DFT results

Compound	Symmetry	Case	measured	Theory	Remark	γ_surf [J/m2]
orthorhombic MoTi₂Si₆(001) surface	#21	d_slab = 13.0 Å	-	GGA-PBE	-	1.94
rhombohedral Ti₂CN(112̄0) surface	#166	d_slab = 4.5 Å	-	r2SCAN+D3(BJ)-ATM	-	3.88
orthorhombic CrTiO₄(010) surface	#65	d_slab = 13.0 Å	-	PET-OMat-S (machine-learned potential)	-	0.45
Z-phase CrNbN(100) surface	-	d_slab = 6.0 Å	-	GGA-PBEsol	-	3.37
rock-salt lithium bromide(001) surface	-	d_slab = 13.8 Å	-	PET-OMat-S (machine-learned potential)	-	0.09
L12 Fe3Pt	Pm-3m	(111) surface, 10.6 Å film	-	GGA-PBE	doubtful: it includes the strain energy of another functional's geometry	1.84
Mo	Im-3m	(001) surface, 6.3 Å film	Mo (Im-3m): mean surface energy = 1.96 J/m² (solid at melting point)	PW91	doubtful: it includes the strain energy of another functional's geometry	3.15
monoclinic W₂NbSiGe₅(010) surface	#8	d_slab = 9.3 Å	-	GGA-PBEsol	-	2.04
monoclinic Sn₂Ni₃Sb₂(001) surface	#12	d_slab = 5.1 Å	-	DFT-LDA	-	0.88
rhombohedral Al4C3	R-3m	(11-20) surface, 8.3 Å film	-	GGA-PBEsol	-	2.00
rhombohedral InBP₂(112̄0) surface	#160	d_slab = 3.6 Å	-	GGA-PBE	doubtful: it includes the strain energy of another functional's geometry	0.14
half-Heusler SnPtZr(110) surface	-	d_slab = 13.6 Å	-	r²SCAN	-	1.91
tetragonal SnAuCu(100) surface	#139	d_slab = 8.1 Å	-	LDA (VWN)	doubtful: it includes the strain energy of another functional's geometry	1.06
monoclinic ordered Mg₀.₅Zn₀.₅O(010) surface	#8	d_slab = 8.1 Å	-	rigid-ion Morse (force field)	-	1.27
copper (Cu)	-	(001) face, d_slab = 8.9 Å	Cu (Fm-3m): mean surface energy = 1.67 J/m² (solid-vapour, used for boundary data at 1065 C)	MEAM (force field)	-	1.37
PtNiSi2	Pmn21	(100) surface, 3.5 Å film	-	rVV10	doubtful: it includes the strain energy of another functional's geometry	1.70
orthorhombic SnSi₂CGe₂(100) surface	#44	d_slab = 5.6 Å	-	DFT-LDA	-	1.29
orthorhombic Zr₂MgO₅(001) surface	#63	d_slab = 15.6 Å	-	SevenNet-0+D3(BJ) (machine-learned potential)	-	1.67
tetrataenite (NiFe)	-	(110) face, d_slab = 7.0 Å	-	PET-OMat-S (machine-learned potential)	-	2.49
monoclinic AgAu₃(010) surface	#12	d_slab = 8.6 Å	-	MACE-MPA-0 (machine-learned potential)	-	0.88
monoclinic GaIn₃P₂As₂(010) surface	#8	d_slab = 6.2 Å	-	PET-OMat-S (machine-learned potential)	-	0.55
HfNb2CN2	Immm	(001) surface, 18.8 Å film	-	GGA-PBEsol	-	2.32
LuNi2B2C	I4/mmm	(100) surface, 5.2 Å film	-	GGA-PBE	-	2.24
orthorhombic SnCuAg₂(100) surface	#31	d_slab = 9.2 Å	-	WC	doubtful: it includes the strain energy of another functional's geometry	0.79
tetragonal Al₂CuNi(110) surface	#123	d_slab = 8.3 Å	-	PET-MAD-S 1.6 (machine-learned potential)	-	1.36
orthorhombic WTiSi₄(110) surface	#22	d_slab = 8.0 Å	-	DFT-LDA	-	2.72
rhombohedral ZnCu(101̄0) surface	#166	d_slab = 4.5 Å	-	GGA-PBEsol	-	1.32
tetragonal CuLiH₂(110) surface	#122	d_slab = 6.0 Å	-	PBE+D3(BJ)	doubtful: it includes the strain energy of another functional's geometry	0.95
delta′-dititanium nitride(001) surface	-	d_slab = 11.1 Å	-	PET-OMAD-S (machine-learned potential)	-	1.90
wurtzite copper hydride(101̄0) surface	-	d_slab = 12.2 Å	-	GGA-PBE	doubtful: it includes the strain energy of another functional's geometry	0.61
hexagonal lead telluride (PbTe)	#194	(010) face, d_slab = 7.7 Å	-	revTPSS	doubtful: it includes the strain energy of another functional's geometry	0.24
Ge2N2O	Imm2	(110) surface, 5.9 Å film	-	GGA-PBE	-	1.46